Simulation summary

crystal; symmetry; functional; computed smallest direct gap [eV]
LiPdCrO4; P2/m, #10; r2SCAN+U; 1.75